With r2SCAN+rVV10, we obtain for Li/Ta co-substituted wurtzite GaN with cation-site fractions of 16.7% Li and 16.7% Ta (stress-free, Ga$_{32}$Li$_{8}$Ta$_{8}$N$_{48}$ SQS supercell, one configuration, monodomain) (remark: this method missed its lab check) a piezoelectric coefficient d$_{31}$ of -3.2 pm/V and a piezoelectric coefficient d$_{15}$ of -3.2 pm/V.